DFT results

MnIrZn4 in C2/m, +1.5% uniaxial strain along [100] | r²SCAN | longest distance from Mn to its first shell of neighbours 2.813 Å | mean transverse strain -0.414 %
Ti$_{3}$MoAl$_{2}$ in P$\bar{3}$m1, [0001] axis strained uniaxially by -0.75% | PET-OMAD-S (machine-learned potential) | energy relative to the unstrained cell 0.610 meV/atom | uniaxial stress, positive in tension -1.628 GPa
YNaSn$_{2}$S$_{4}$ in P2/m | M11 | calculated smallest direct gap 5.501 eV
Pt$_{5}$Zn$_{3}$ in Pbam | r²SCAN | density 16.76 g/cm³ | mean distance to the nearest neighbour 2.638 Å | lattice constant a 5.432 Å | lattice constant b 10.78 Å | lattice constant c 3.962 Å | mean distance from the Zn site to its 12 nearest neighbours 2.741 Å
RuPdNi$_{2}$B$_{2}$ in Fmm2 | SevenNet-0 (machine-learned potential) | volume 10.4 Å³/atom
Ti$_{2}$FeIr$_{2}$CuGa$_{2}$ in P$\bar{4}$m2, -0.5% biaxial strain parallel to (001) | r²SCAN | net moment 0.18 μB/atom
Hf$_{6}$Al$_{2}$O in P$\bar{3}$m1 | LAK | density of states within about 0.2 eV of the Fermi level 0.694 states/eV per atom
Zr$_{2}$I$_{4}$BrCl in Pm, under an applied pressure of 1.5 GPa | r²SCAN+D3(BJ) | lattice constant a 6.902 Å | lattice constant b 6.374 Å | lattice constant c 6.883 Å | density 5.034 g/cm³ | mean distance to the nearest neighbour 2.737 Å | shortest distance from I to its first shell of neighbours 2.863 Å
TlHF$_{2}$ in R$\bar{3}$m | LDA (remark: without LO-TO splitting) | top optical phonon 1638 cm-1
Fe$_{3}$Ir$_{2}$Ni$_{5}$ in P3m1 | r²SCAN | density of states within about 0.2 eV of the Fermi level 1.140 states/eV per atom | spin polarisation near the Fermi level -50.71 % | largest spin moment on one atom 2.852 μB
Ga$_{4}$NP$_{2}$As in P3m1, ordered, space group P3m1, 30% unlike pairs | rMS-RPBEl (remark: doubtful: it includes the strain energy of another functional's geometry) | energy relative to the P3m1 order with 20% unlike pairs 0.365 meV/atom
Bi$_{2}$ScSbTe$_{6}$ in Pm | r²SCAN+rVV10 (remark: doubtful) | mean electron mass 0.35 m_e